ZrRh5P (No. 123), neutral interstitial H atom, vs. pure elements, 28 atoms/cell by GGA-PBEsol -> defect formation enthalpy ΔH_f -0.43 eV
AgCuIn2Se2Te2 (No. 5), neutral Se self-interstitial, vs. pure elements, 32 atoms/cell by vdW-DF-C09 (remark: doubtful: it includes the strain energy of another functional's geometry) -> defect formation enthalpy ΔH_f 1.06 eV
BaMgAu2Ga (No. 119), neutral Mg-on-Au antisite, vs. pure elements, 25 atoms/cell by GGA-PBEsol -> defect formation enthalpy ΔH_f 1.33 eV
CuGa5O8 (F-43m), neutral O vacancy (next to 1 Cu and 3 Ga), 28-atom cell, from the pure elements by r²SCAN -> defect formation enthalpy ΔH_f 4.09 eV
InAl5Sb6 (No. 156), neutral Al monovacancy (site 1 of 5), vs. pure elements, 48 atoms/cell by AM05 (remark: doubtful: it includes the strain energy of another functional's geometry) -> defect formation enthalpy ΔH_f 2.26 eV
ZrNi4Ga (No. 216), neutral Ga-on-Zr antisite, vs. pure elements, 24 atoms/cell by r²SCAN -> defect formation enthalpy ΔH_f 1.82 eV
Ba6SSe3Te2 (No. 12), neutral Ba self-interstitial, vs. pure elements, 36 atoms/cell by r²SCAN -> defect formation enthalpy ΔH_f 2.53 eV
barium bismuth oxyborate (No. 12), neutral Bi monovacancy, vs. pure elements, 42 atoms/cell by optB88-vdW (remark: doubtful: it includes the strain energy of another functional's geometry) -> defect formation enthalpy ΔH_f 5.65 eV
Sc2Rh4ZnGa (No. 123), neutral Rh-on-Sc antisite (site 1 of 2), vs. pure elements, 32 atoms/cell by GGA-PBEsol -> defect formation enthalpy ΔH_f 2.81 eV
TaMo2 (P-3m1), neutral Ta vacancy, 36-atom cell, Mo-rich by HSE06 (remark: doubtful: it includes the strain energy of another functional's geometry) -> defect formation enthalpy ΔH_f 4.71 eV
BaHBr2 (No. 10), neutral H monovacancy, vs. pure elements, 32 atoms/cell by GGA-PBEsol -> defect formation enthalpy ΔH_f 2.15 eV
WMo3S4Te4 (Pmm2), neutral Mo vacancy (next to 2 S), 24-atom cell, from the pure elements by LDA (remark: doubtful: it includes the strain energy of another functional's geometry) -> defect formation enthalpy ΔH_f 4.13 eV
ordered Hf0.75Zr0.25SSe (No. 10), neutral Zr self-interstitial, vs. pure elements, 24 atoms/cell by r2SCAN+D3(BJ) (remark: doubtful) -> defect formation enthalpy ΔH_f -1.68 eV
Y4SbAsSe2 (P2/m), neutral Y interstitial, 32-atom cell, from the pure elements by GGA-PBEsol -> defect formation enthalpy ΔH_f 4.18 eV
CaPtSn (No. 157), neutral interstitial C atom, vs. pure elements, 27 atoms/cell by r2SCAN+D3(BJ)-ATM+SOC -> defect formation enthalpy ΔH_f 2.31 eV
Ta5WC6 (No. 12), neutral Ta monovacancy (site 3 of 3), vs. pure elements, 36 atoms/cell by GGA-PBEsol (remark: doubtful) -> defect formation enthalpy ΔH_f 3.74 eV